Crystal & Symmetry & System & Method & Remark & Result \\
\hline
gas-phase reaction cyclo[CH2CH2CH2CH2CH2CH2CH2CH2] → cyclo[CH2CH2CH2CH2CH2CH2CHCH] + H2 & - & - & transition-state theory on r2SCAN-D4//PBE0-D3(BJ) with Lindemann falloff & the same calculation in ωB97M-V missed its lab check on main-group rates & common logarithm of the gas-phase rate coefficient in s⁻¹ at 300 °C, N$_2$ pressure 100 Pa -28.2 \\
Li$_4$RhH$_5$ & I4/mmm & r2SCAN-optimized geometry & PBEsol + Boltzmann transport with a constant mean free path & the same calculation in r2SCAN missed its lab check & Hall carrier concentration n$_H$ at 295 K (from the magnitude of the mean R$_H$) 2.98 ×10²² cm⁻³; 295 K Hall mobility per nm of MFP 1.16 cm²/Vs \\
two-atom system of uncharged V and Mn in free space & - & lowest state found, E(AB) − E(A) − E(B) & scalar-relativistic r2SCAN & not checked against measurements & interatomic potential at 0.2 Å 10696.4 eV; interatomic potential at 0.25 Å 6557.5 eV; interatomic potential at 0.3 Å 4193.6 eV; interatomic potential at 0.35 Å 2811.3 eV; interatomic potential at 0.4 Å 1973.5 eV; interatomic potential at 0.45 Å 1438.5 eV \\
Ir(111) surface with a 1/4 ML (2×2) oxygen overlayer in fcc hollow sites & - & surface Ir atom (bonded to 9 Ir, and to Cl of the adsorbate; 1.2 Å below the adsorbate-free surface's top heavy atom) beside intact adsorbed SiMe3Cl, coverage 0.98 × 10¹⁴ cm⁻² & r2SCAN ΔSCF on r2SCAN+rVV10 geometries & its lab check passed, but had no case like this; at best metastable, as a reacted form is lower & Ir 4f7/2 XPS peak position on a Fermi-referenced binding-energy scale calibrated with one measured line 60.33 eV; iridium 4f7/2 core-electron binding energy shift (ΔCEBE) from the same level in the substrate -0.48 eV; Ir 4f7/2 core-level shift excluding final-state screening, relative to the same line of the substrate -0.49 eV; final-state relaxation term in BE(Ir 4f7/2) − BE(substrate Ir 4f7/2) 0.01 eV \\
bimolecular gas-phase insertion step SiH$_2$ + WOCl$_4$ → WO(SiH$_2$Cl)Cl$_3$ & - & - & ωB97X-D3(BJ) & - & r_W–Cl (broken bond, product geometry) 3.48 Å; MBO(W···Cl) for the cleaved bond in the product 0.07; r(W–Si) for the bond formed in the product 2.55 Å; Mayer bond order of the product's new tungsten–silicon bond 0.84; r(Si–Cl) for the bond formed in the product 2.06 Å; Mayer bond order of the product's new silicon–chlorine bond 1.11 \\
gas-phase reaction GeCl(NMe2)3 → Ge(NMe2)3 + Cl & - & - & a collision-limit estimate on PBE0-D3(BJ) & not checked against measurements & log10(k∞,max/s⁻¹) at 200 °C -27.8; log10(k∞,max/s⁻¹) at 300 °C -20.0; log10(k∞,max/s⁻¹) at 400 °C -14.5 \\
SiCl$_4$ on GaN(0001) where there are three F to every four outermost Ga atoms & - & 0.95 intact molecules per nm² & r2SCAN+rVV10 & partly dissociated, with a bond stretched by over 18%; the slab has an unscreened polarization field; at best metastable, as a reacted form is lower in r2SCAN+rVV10; a bond of the surface opens & adsorbate net charge from Bader analysis 0.49 e; E$_{vac}$(after adsorption) − E$_{vac}$(before adsorption) -0.15 eV \\
Mo$_3$Si (trimolybdenum silicide) & Pm$\bar{3}$n & substitutional C (C_Si) in the off-centre configuration & r2SCAN + defect scattering theory & not checked against measurements & specific residual resistivity (dilute limit) 6.23 μΩ cm per at.% \\
an adlayer of atomic C on Al-terminated Al3Ti(110) & - & 1.4 nm² cell & rev-vdW-DF2 & not checked against measurements & average formation energy per adsorbate at a coverage of 0.7 nm⁻², relative to gas-phase CH$_4$ and H$_2$ 2.13 eV \\
the aqueous cleavage of the B-O bond of BF2-OSi(OH)3 (a cluster model of borosilicate glass) by H3PO4 & - & 3 further explicit waters, etchant at 1 mol/L, an alternative to the lowest path found, associative path & ωB97M-V/C-PCM//B3LYP-D4 & this method missed its lab check; rough, as a constrained structure stands in for a saddle & Gibbs free energy barrier at 25 °C (largest rise from the reactants or any preceding minimum) 78.1 kJ mol⁻¹ \\
amorphous Al$_2$O$_3$ with 7.2 OH/nm² & - & reaction [C2H3O2]* + Mo(PhEt)2 → [C2H3O2]Mo(PhEt)* + PhEt (Mo(PhEt)2 = bis(ethylbenzene)molybdenum) at a full inhibitor layer of acetic acid (bound by AcOH + OH* → C2H3O2* + H2O; 5.4 per nm²), supercell area 1.11 nm², p$_{gas}$ = 10 Pa & transition-state theory on optB88-vdW//r2SCAN+rVV10 & not checked against measurements; an unconfirmed saddle; one patch of a glass that a learned potential made; the reference layer relaxed to a lower form; the slab has a lower form; with estimated vibrations & Arrhenius activation energy for reaction from the adsorbed state (250 °C) 1.36 eV; log10 of the rate constant from the adsorbed state in s⁻¹ at 250 °C -0.1; log10 of the reactive sticking coefficient at 250 °C -10.4 \\
SiH$_2$Cl$_2$ on a fluorinated rutile TiO$_2$(110) slab with 5.2 terminal and 5.2 bridging F per square nanometre & - & 0.87 intact molecules per nm² & ωB97M-V//r2SCAN+rVV10 & not checked against measurements; depends on the slab's thickness; the surface is metastable, as it has a lower form; at best metastable, as a reacted form is lower in r2SCAN+rVV10 & electronic adsorption energy ΔE$_{ads}$, exothermic negative -0.36 eV \\
molybdenite (molybdenum disulfide) & P6$_3$/mmc & pair made of a Mo monovacancy and O replacing S, 2H polytype, at the measured lattice, charge -2, atom: S with 1 S at 2.04 Å and 2 Mo at 2.40 to 2.42 Å, 1.7 Å from the defect & HSE06 ΔSCF on r2SCAN geometries & such values missed their lab check, which had only other elements & binding-energy shift of the S 2p photoemission peak from its position in the defect-free material 0.35 eV \\
the reaction CH3CH2CH3* → CH3CH2CH2* + H* on Si-terminated C54-TiSi2(111) & - & - & harmonic transition-state theory on RPBE//rev-vdW-DF2 & the reactant is unbound in this method, so this means little & log10 of the forward rate constant in s⁻¹ at 200 °C -4.9; log10 of the forward rate constant in s⁻¹ at 300 °C -2.1; log10 of the forward rate constant in s⁻¹ at 400 °C 0.0 \\
reaction Sc(MeCp)3(g) + 3 Al(CH3CH(CH2)CH3)3(g) → Al3Sc(s) + 3 cyclo[C(CH2)CHCHCHCH](g) + 9 CH3C(CH2)CH3(g) + 6 H2(g) & - & - & r2SCAN+rVV10//rev-vdW-DF2 & this method missed its lab check, putting depositions too far uphill & reaction energy without zero-point or thermal corrections 13.11 eV; ΔG$_{rxn}$ (200 °C, each gas at 1 bar) 1.58 eV; ΔG$_{rxn}$ (300 °C, each gas at 1 bar) -0.44 eV; ΔG$_{rxn}$ (400 °C, each gas at 1 bar) -2.47 eV \\
V$_8$C$_7$ & P4$_3$32 & - & rev-vdW-DF2 & not checked against measurements & formation free energy at 200 °C including harmonic vibrational contributions -0.602 eV atom⁻¹; formation free energy at 300 °C including harmonic vibrational contributions -0.597 eV atom⁻¹; formation free energy at 400 °C including harmonic vibrational contributions -0.591 eV atom⁻¹ \\
Cu(111) (clean surface) & - & reaction Zr(NMe2)4 → C8H23N4Zr* + H* (by C-H scission; Zr(NMe2)4 = tetrakis(dimethylamido)zirconium) at a full inhibitor layer of acetic acid (bound by AcOH → C2H3O2* + ½ H2; 6.7 per nm²), simulation cell cross-section 1.48 nm² & r2SCAN+rVV10 & not checked against measurements; an unconfirmed saddle; the inhibitors move aside, over an unknown barrier & apparent barrier (transition state vs. separated reactants) 0.44 eV; activation barrier from the adsorbed state 1.04 eV; transition-state destabilization by the inhibitor (positive if raised), inhibited minus uninhibited surface at their respective best sites 1.65 eV \\
Mg-Ge co-doped wurtzite GaN with 4.17% Mg and 4.17% Ge on the cation sites & - & unstressed, disorder represented by a single Ga$_{44}$Mg$_2$Ge$_2$N$_{48}$ quasirandom cell & PBEsol & not checked against measurements & cell length a 3.187 Å; c-axis lattice parameter 5.189 Å \\
the gas-phase reaction AlMe2(OiPr) → AlMe2 + OiPr & - & - & a collision-limit estimate on r2SCAN-D4//PBE0-D3(BJ) & not checked against measurements & log10(k∞,max/s⁻¹) at 200 °C -32.4; log10(k∞,max/s⁻¹) at 300 °C -23.3; log10(k∞,max/s⁻¹) at 400 °C -17.0 \\
P on the Al site at the (101)[010] symmetric tilt grain boundary in θ-CuAl$_2$ & - & A = 0.92 nm² per solute & RPBE & not checked against measurements; a lower structure of the clean boundary exists & change in ideal work of separation per segregant atom, Rice-Wang thermodynamic model, segregant remaining at its as-fractured site (negative if embrittling) -0.30 eV \\
binding of C$_4$H$_5$NO$_4$²⁻ to [Ga(H$_2$O)$_6$]³⁺ in water to give [Ga(C$_4$H$_5$NO$_4$)(H$_2$O)$_3$]⁺ and 3 H$_2$O & - & ligand, in any protonation state: L-aspartate & r2SCAN-D4/SMD//B3LYP-D4 with 12 explicit outer waters & the same calculation in ωB97M-V/SMD missed its lab check; the method's mean absolute error on like measurements is 1.9 log units & lg K for complex formation at 25 °C 15.0 \\
two-atom system of uncharged Ca and Ba in free space & - & lowest state found, φ defined by V(r) = (Z_1Z_2e²/4πε_0r)φ(r) & scalar-relativistic r2SCAN & not checked against measurements & screening function at an interatomic distance of 2.2 Å 0.000423; screening function at an interatomic distance of 2.4 Å 0.000225; screening function at an interatomic distance of 2.6 Å 0.000106; screening function at an interatomic distance of 2.8 Å 3e-05; screening function at an interatomic distance of 3 Å -1.61e-05; screening function at an interatomic distance of 3.25 Å -3.87e-05 \\
tBuNH2 adsorbed on hydroxylated monoclinic ZrO2(-111), with 4.5 bridging OH per nm² & - & 0.75 intact molecules per nm² & RPBE-D3//r2SCAN+rVV10 & not checked against measurements & electronic adsorption energy ΔE$_{ads}$, exothermic negative -1.34 eV \\
clean TiN (100) facet & - & reaction [C4H3S]* + Ru(tmm)(CO)3 → [C4H3S]Ru(tmm)(CO)2* + CO (Ru(tmm)(CO)3 = tricarbonyl(trimethylenemethane)ruthenium) at a full inhibitor layer of thiophene (bound by thiophene → C4H3S* + ½ H2; 3.9 per nm²), supercell area 1.78 nm², p$_{gas}$ = 10 Pa & transition-state theory on rev-vdW-DF2//r2SCAN+rVV10 & not checked against measurements; with estimated vibrations & lg(r$_{net}$ / s⁻¹) per site, competing pathways excluded, T = 150 °C -17.0; lg(r$_{net}$ / s⁻¹) per site, competing pathways excluded, T = 250 °C -14.2; lg(r$_{net}$ / s⁻¹) per site, competing pathways excluded, T = 350 °C -12.3 \\
V_O + 2 H near the a-Al$_2$O$_3$/a-In$_3$GaZn$_2$O$_8$ interface & - & 5.2 Å into the a-Al$_2$O$_3$ from interface 1 & HSE06 & one site in one model; a nearby site is lower; a lower state of another sort isn't counted; a lower structure may be missing; the passivant doesn't stay bonded at the defect; not checked against measurements & energy gained by binding 2 separate interstitial H atoms from 5.8 Å into a-Al$_2$O$_3$ (positive if bound), E$_F$ at the top of the a-In$_3$GaZn$_2$O$_8$ valence band -1.04 eV; binding energy (positive if bound) relative to 2 separate atoms of interstitial H 5.8 Å into the amorphous Al$_2$O$_3$, Fermi level at mid-gap of amorphous In$_3$GaZn$_2$O$_8$ -1.04 eV \\
missing O atom with N added, near the boundary of amorphous Al$_2$O$_3$ on amorphous InGaZnO$_4$ & - & 6.4 Å into the a-InGaZnO$_4$ from interface 1 & HISS & one site in one model; the passivant doesn't stay bonded at the defect; includes a wider rearrangement of the stack; the same calculation in HSE06 missed its lab check & defect level (+4/+3) above E$_V$ of a-InGaZnO$_4$ 1.13 eV \\
amorphous SiOCN with 11% H (modelled as Si40O40N18C10H14) & - & reaction Si-C + H2 → Si-H + H-C of one molecule with one Si-C bond, at one 1.98 Å bond picked for a low transition state, with the attacked Si bonded to 2 O, 1 N and 1 C, and the leaving C to 2 H and 2 Si at angles of 97°, 109° and 140° to the bond & r2SCAN+rVV10 & the glass is a bond-switching model & theoretical electronic gap of the cell at k = 0 before the gas molecule enters 4.68 eV; theoretical Γ-point band gap of the supercell in the pre-reaction complex 4.76 eV; theoretical gamma-point energy gap of the simulation cell at the TS geometry 4.53 eV; theoretical Γ-point band gap of the product supercell 4.79 eV \\
bcc niobium & - & monocrystalline with (111) top facet, current flow along [10$\bar{1}$], zero surface specularity & r2SCAN + a Boltzmann size-effect model & not checked against measurements; the phonons aren't converged & resistivity of a 5 nm wide square wire at 295 K 27.2 micro-ohm cm; resistivity of a 10 nm wide square wire at 295 K 23.2 micro-ohm cm; resistivity of a 20 nm wide square wire at 295 K 21.3 micro-ohm cm \\
amorphous indium gallium zinc oxide with an atomic ratio of In:Ga:Zn = 2:3:1 & - & In atom (neighbours O at 2.09, 2.14, 2.17, 2.19 and 2.21 Å; nearest metal Ga at 3.12 Å; 2.58 Å from the defect) at an O vacancy (charge +1; the missing O was bonded to 1 In and 2 Ga; nearest metals Ga at 1.9 Å, In at 2.6 Å, Ga at 2.8 Å, In at 3.2 Å and Ga at 3.5 Å) & LAK on r2SCAN geometries & not checked against measurements; a learned potential made the glass; it may ionize in a larger cell; the isotropic part lacks core polarization; this form is never the stable one in HSE06 & ¹¹⁵In isotropic hyperfine coupling constant 280 MHz; smallest-magnitude eigenvalue of the In-115 hyperfine matrix 270 MHz; principal ¹¹⁵In hyperfine coupling constant of intermediate magnitude 271 MHz; largest-magnitude principal value of the ¹¹⁵In hyperfine tensor 299 MHz \\
InMe3 adsorbed on bare Si0.5Ge0.5(100), with buckled dimers (p(2×2)) & - & coverage 0.82 per nm², reacted: split into InCH3 (on Ge and Si), CH3 (on Ge) and CH3 (on Si), 2 In-C bonds opened & ωB97M-V//r2SCAN+rVV10 & the same calculation in r2SCAN+rVV10 missed its lab check; one random arrangement of the alloy & reactive adsorption energy relative to the gas-phase molecule (negative = exothermic) -4.25 eV \\
NbS (niobium monosulfide) & P$\bar{6}$m2 & monocrystalline with (0001) top facet, current flow in the plane of that facet and normal to [11$\bar{2}$0], zero surface specularity & r2SCAN + a Boltzmann size-effect model & not checked against measurements; its bulk resistivity comes from a calculation that missed its lab check & resistivity of a 5 nm wide square wire at 295 K 43.2 micro-ohm cm; resistivity of a 10 nm wide square wire at 295 K 32.8 micro-ohm cm; resistivity of a 20 nm wide square wire at 295 K 27.7 micro-ohm cm \\
gaseous TeH(CF3) & - & name: hydrido(trifluoromethyl)tellurium & binary-encounter-Bethe (BEB) theory on Hartree-Fock orbitals with an ωB97M-V threshold & not checked against measurements & total cross section for ionization by electron impact at 10 eV 0.152 Å²; total cross section for ionization by electron impact at 12 eV 0.643 Å²; total cross section for ionization by electron impact at 15 eV 1.53 Å²; total cross section for ionization by electron impact at 20 eV 2.95 Å²; total cross section for ionization by electron impact at 30 eV 5.51 Å²; total cross section for ionization by electron impact at 50 eV 7.91 Å² \\